Computed values

compound; symmetry; theory; solar absorption efficiency of a flat surface [%]; −ε′/ε″ (633 nm); power reflection coefficient at 633 nm [%]; daylight transmittance at a film thickness of 10 nm [%]; reflectance difference between polarizations at 633 nm [points]; ω_p,mid/ω_p,max (principal values)
YPd; No. 221; r²SCAN; 39; 0.73; 61; 49; 0; 1